Within HSE06+SOC, the Ga0.6875Al0.3125N/GaN heterojunction grown on Mg0.0625Zn0.9375O(0001) is found to have a conduction band step from the first layer to the second layer of -0.337 eV, a computed Eg(first layer) of 3.548 eV and a computed Eg(second layer) of 3.029 eV. Within r²SCAN+rVV10, Fm-3m TiN(100) on Fdd2 TiP2S6(110) is found to have a minimum atom–atom distance between film and substrate of 2.50 Å and a dipole potential step across the interface of -2.31 eV.